{"formula": "the reaction CCHCCHCH(C)O* + O* → CCHCCCH(C)O* + OH* on Ru(10-15)", "xc": "rev-vdW-DF2", "remark": "not checked against measurements", "reaction energy (each species adsorbed separately) [eV]": 0.48}